Simulation summary

## delta′-NbN, under an applied pressure of 12 GPa
RPBE results
D(E) averaged from about 0.2 eV below to about 0.2 eV above E_F: 0.205 states/eV per atom
⟨v_F⟩: 4.464 10⁵ m/s